Simulation summary

At the time-dependent r2SCAN level, HfNbC₂ (space group I4₁/amd) shows a main peak position of the TDDFT energy-loss function of 23.5 eV.